Simulation summary

## Mn3Ni3SbP2 (P-6)
DFT-r2SCAN results
remark: doubtful: it includes the strain energy of another functional's geometry
E_f: -0.41 eV per atom